Simulation summary

compound; space group; system; theory; remark; result
ruthenium; Fm-3m; under negative hydrostatic pressure; r2SCAN; "run without spin, though a magnetic state lies lower at the highest stress; past the first instability in r2SCAN"; "stored elastic energy at 16% mean normal strain 1811.0 meV per atom; stored elastic energy at 18% mean normal strain 2142.3 meV per atom"
Si3N4; P31c; α-Si3N4-type structure, in shear on (0001) along [11-20], other stresses relaxed; r2SCAN; the indices depend on the axes' setting, which may be turned 180° about c from the usual one; "strain energy at 21% shear strain 199.7 meV per atom; strain energy at 24.5% shear strain 273.4 meV per atom; strain energy at 28% shear strain 359.7 meV per atom; strain energy at 31.5% shear strain 458.5 meV per atom; strain energy at 35% shear strain 569.7 meV per atom; strain energy at 36.8% shear strain 630.4 meV per atom"